compound  symmetry  functional  volume [Å³ per atom]
VW3  Fm-3m  LDA  14.8